Calculated properties

MgCaK$_{2}$P$_{2}$ (Ibam, #72) by r²SCAN+rVV10 -> crystal density 2.04 g/cc, ΔE vs. competing phases 14 meV atom⁻¹, E$_{coh}$ per atom 3.04 eV/atom
MnKH$_{3}$ (Pm$\bar{3}$m, #221) by a test of r²SCAN's magnetic order (no splitting calculated) -> HSE06-calculated average altermagnetic (AM) splitting of opposite-spin bands 0.000 eV
Mo$_{3}$Ca$_{2}$O$_{8}$ (P6$_{3}$mc, #186) by r²SCAN -> crystal density 5.04 g/cc, ΔE vs. competing phases 35 meV atom⁻¹, E$_{coh}$ per atom 5.88 eV/atom
Li$_{2}$C$_{6}$Te (P$\bar{3}$m1, #164) by r²SCAN+rVV10 -> mean atomic volume 13.7 A^3/atom
Si (I4$_{1}$/a, #88) by HSE -> calculated band gap E$_{g}$ 0.15 eV [observed: Si (adamantine, Fd-3m): band gap = 1.12 eV (300 K)]
Cr$_{2}$SrBaO$_{4}$ (P4/mmm, #123) by r²SCAN -> calculated minimum direct band gap 0.85 eV
BiTeI (Pnma, #62) by HSE -> calculated minimum direct band gap 1.78 eV [observed: BiTeI (P-3m1): band gap = 0.38 eV]
K$_{4}$Rb$_{3}$Cs$_{2}$As$_{3}$ (P$\bar{3}$m1, #164) by r²SCAN+rVV10 -> crystal density 3.57 g/cc, E$_{coh}$ per atom 1.87 eV/atom
trirutile-type Li$_{2}$GeF$_{6}$ by r²SCAN+rVV10 -> bulk modulus K 63 GPa
AuAgP$_{3}$ (C2/m, #12) by r²SCAN -> mean atomic volume 19.3 A^3/atom
NiAgK$_{2}$F$_{6}$ (Fm$\bar{3}$m, #225) by r²SCAN -> net magnetization 0.10 Bohr magnetons per atom
Sn$_{2}$Cs$_{2}$Se$_{2}$S$_{3}$ (R3, #146) by r²SCAN+rVV10 -> crystal density 3.98 g/cc, E$_{coh}$ per atom 3.45 eV/atom
NaScTe2 (Pnma) by r²SCAN -> net magnetization 0.00 Bohr magnetons per atom
WO3 (R3c) by r²SCAN+rVV10 -> bulk modulus K 47 GPa [observed: WO3 (P21/c): bulk modulus = 27 GPa]
MnCoYSrO$_{6}$ (P$\bar{1}$, #2) by r²SCAN+U -> maximum on-site magnetic moment 2.92 μ_B, μ_0M_s 0.73 T, energy change from FM to the most stable non-FM ordering 5 meV per magnetic atom
Rb2KCuF6 (Fm-3m) by r²SCAN -> crystal density 3.84 g/cc, ΔE vs. competing phases -36 meV atom⁻¹, E$_{coh}$ per atom 3.73 eV/atom